Calculated properties

We ran optB88-vdW//rev-vdW-DF2 on COOH adsorbed on Mo(321) precovered with 10.8 F per nm² (1.11 nm² cell) (remark: the same calculation in rev-vdW-DF2 missed its lab check on clean surfaces; the layer rearranges into a higher form than its reference, and a lower one may exist) and found that its formation energy (against H2O(g), CH4(g) and H2(g)) is 1.50 eV and its change in adsorption energy from the clean surface (positive if weaker) is 1.19 eV.
When CH$_3$CH adsorbed on the Ir(100) surface is calculated with rev-vdW-DF2 (remark: this method missed its lab check), the formation energy (against CH4(g) and H2(g)) is 0.77 eV.